Calculated properties

With r²SCAN, we obtain for Heusler NbRu2Al an electronic density of states near the Fermi level (within about 0.2 eV) of 0.050 states/eV per atom.
With SCAN, we obtain for rock-salt TaC in Fm-3m an electronic density of states near the Fermi level (within about 0.2 eV) of 0.300 states/eV per atom and an average vF of 10.06 10⁵ m/s.